Simulation summary

CdFeBr4 [C2/m], sheet, 2 layers / r2SCAN+rVV10 / E_vac − EF 5.4 eV
HfMoCN [P3m1], (11-20) surface, 5.9 Å film / DFT-r2SCAN / E_vac − EF 4.0 eV
NiAs-type NiS(11-20), 5.1 Å film / DFT-r2SCAN / E_vac − EF 5.2 eV
MoTa2Si6(001) [C222], 6.5 Å film / r2SCAN+rVV10 / E_vac − EF 4.1 eV
Al3CuLa, slab cut parallel to the (100) plane, about 8 Å thick, with Ni for the outermost Cu / optB86b-vdW / E_vac − EF 4.0 eV
MoLiC2(11-20) [R-3m], 4.6 Å film / DFT-r2SCAN / E_vac − EF 4.8 eV
tetragonal VIr(110), 7.7 Å film / vdW-DF-cx / E_vac − EF 4.6 eV
MnP(100) [Pnma], 5.1 Å film / DFT-PBEsol / E_vac − EF 4.9 eV
ZnCu3(11-20) [R-3m], 3.8 Å film / DFT (LDA) / E_vac − EF 4.4 eV
BaZn2Sn2, (100) film, about 7 Å thick / DFT-PBEsol / E_vac − EF 3.9 eV
SnPb2CGe2 [I-4m2], (100) surface, 8.3 Å film / r2SCAN+SOC / E_vac − EF 4.5 eV
NbTiZrN3(010) [Imm2], 8.8 Å film / DFT-PBEsol / E_vac − EF 2.7 eV
GaZnPtSr(11-20) [R3m], 10.9 Å film / r2SCAN+SOC / E_vac − EF 3.6 eV
CrNbGe(10-10) [P-62m], 11.6 Å film / DFT-PBEsol (remark: doubtful) / E_vac − EF 4.4 eV
MoNaO2(11-20) [R-3m], 8.5 Å film / DFT-r2SCAN / E_vac − EF 2.3 eV
CoFeMn(100) [I4mm], 4.2 Å film / DFT-r2SCAN / E_vac − EF 3.7 eV